An O atom (bonded to 3 Ga; 3.96 Å from the defect) at interstitial H (charge -1; as a hydroxyl; nearest metals Zn at 2.5 Å, In at 2.8 Å, Ga at 2.9 Å, In at 2.9 Å and Ga at 3.5 Å) in InGaZnO4 (amorphous, low density, 4.75 g/cm³) was studied in r2SCAN (remark: such values missed their lab check; a learned potential made the glass; it may ionize in a larger cell; metals trap two of the electrons, and in HSE06 such forms are almost never as stable as charge +1; includes a lasting rearrangement of the glass), where its ¹⁷O quadrupole coupling constant (C_Q) equals 4.88 MHz and its EFG asymmetry parameter η equals 0.21.